crystal & system & functional & remark & shortest bond length Al-N [Å] & longest bond length Al-N [Å] & bond length Al-Cl (to the adsorbate) [Å] \\
\hline
bare AlN(10-10) & surface Al atom (bonded to 3 N, and to Cl of the adsorbate; 0.1 Å above the adsorbate-free surface's top heavy atom) beside reacted Cl2 (split into Cl (on Al) and Cl (on N)), coverage 1.08 per nm² & r2SCAN+rVV10 & other products may be lower & 1.87 & 1.97 & 2.12 \\